- α-cristobalite SiO2(101) with 4.9 single silanols per nm², band of the O-H stretch of hydrogen-bonded OH bonded to Si (mixed with the O-H stretch of hydrogen-bonded OH bonded to Hf and Si; one mode per cell) at the reacting site after the step O-HfI3* + H2O → O-HfI2(OH)* + HI (earlier: HfI4 binds at O-H and loses I as HI), 1.6 nm² cell: rev-vdW-DF2 (remark: such values missed their lab check in r2SCAN+rVV10; the product may have lower forms) harmonic frequency 3304 cm⁻¹
- bare Ir(111), gain peak (mostly the C-H stretch of CH bonded to two C, Ir and Ru) in the infrared difference spectrum (after less before, reacting groups only, field normal to the surface, 20 cm-1 line width) of the step Ru(EtCp)2 → C14H17Ru* + H* (Ru(EtCp)2 dissociates at a C-H bond of an ethyl's CH3), 1.0 nm² cell: r2SCAN+rVV10 (remark: such values missed their lab check in r2SCAN+rVV10; the product may have lower forms) harmonic frequency 2562 cm⁻¹
- wurtzite GaN (space group P63mc), Fe on Ga's site next to P on N's site, charge -1, Cs symmetry, local vibrational mode: the 3rd highest of 3, in a phonon gap: HSE06 at r2SCAN's lattice (remark: its lab check passed, but had no case like this) harmonic vibrational frequency 452 cm⁻¹
- HfO2(-111) (monoclinic, hydroxylated, terminal OH 2.3/nm², bridging OH 2.3/nm²), band of the antisymmetric Si-Cl stretch of Cl bonded to Hf and Si (one mode per cell) at the reacting site after the step O-H* + Si(nPr)Cl3 → O-Si(nPr)Cl2* + HCl, 1.3 nm² cell: GGA-PBEsol (remark: such values missed their lab check in r2SCAN+rVV10; the product may have lower forms) harmonic frequency 296 cm⁻¹
- hexagonal germanium dioxide, vacancy–H complex (Va_Ge–H_i), charge -3, C1 symmetry, local vibrational mode: the highest of 3, mainly a stretch of O-H: HSE06 at r2SCAN's lattice (remark: rough, as the stretch pulls hard on its neighbours) harmonic vibrational frequency (72-site supercell, single k-point) 2274 cm⁻¹
- slab of Si(001) with an otherwise unterminated 2×1 surface, gain peak (mostly the Si-H stretch of SiH bonded to two Ge and Si) in the infrared difference spectrum (after less before, reacting groups only, field normal to the surface, 20 cm-1 line width) of the step SiH2* → SiH* + H* (bridging neighbouring atoms of two dimers in one row (Ge and Ge)), 2.4 nm² cell: r2SCAN+rVV10 (remark: the product may have lower forms) harmonic frequency 2083 cm⁻¹
- Ru(0001), with a quarter layer of O in hcp hollows (2×2), band of the antisymmetric Pt-C stretch of CH3 bonded to Pt (mixed with the skeletal bend at CH bonded to two C and Pt; 3 modes per cell) at the reacting site after the step Pt(MeCp)Me3 → C9H15Pt* + H* (Pt(MeCp)Me3 dissociates at a C-H bond of the ring's methyl), 1.0 nm² cell: r2SCAN+rVV10 (remark: such values missed their lab check in r2SCAN+rVV10; the product may have lower forms) intensity-weighted band centre (harmonic) 565 cm⁻¹, vibrational wavenumber in the harmonic approximation with hydrogen exchanged for deuterium 477 cm⁻¹
- zincite (zinc oxide), N–N complex (N_O–N_O), charge -1, Cs symmetry, local vibrational mode: the 2nd highest of 3, shared by the defect's N and N: RPBE at r2SCAN's lattice (remark: its lab check passed, but had no case like this; may lie within the host's longitudinal optical band) harmonic vibrational frequency 605 cm⁻¹